First-principles data

HSE06 (relaxed in HSE06) predicts that H interstitial defect in amorphous In2O3 (S2 (180-atom structural model)) (remark: a learned potential made the glass; not checked against measurements; the RPA puts such levels lower in energy) has a +1/-1 charge-state transition level measured downward from the CBM (each charge at its preferred site, non-hydride configurations excluded at -1) of -1.43 eV and a thermodynamic (+1/-1) level measured downwards from the conduction band minimum, with the site optimized separately for each charge state of -1.17 eV.